Simulation summary

According to PET-MAD-S 1.6+D3(BJ) (machine-learned potential), Cu4Hg2Si2Te3S5 (Pm) has a formation energy from the elements of -0.35 eV/atom.
According to GGA-PBEsol, TlHgCl3 (Pnma) has a formation energy from the elements of -0.82 eV/atom.
At the rVV10 level, a two-dimensional crystal of HfZrTa2Se8 (C2/m) (1-layer) shows a formation energy from the elements of -0.88 eV/atom.
At the LDA level, ZrAg4 (I4/m) (remark: doubtful: it includes the strain energy of another functional's geometry) shows a formation energy from the elements of -0.07 eV/atom.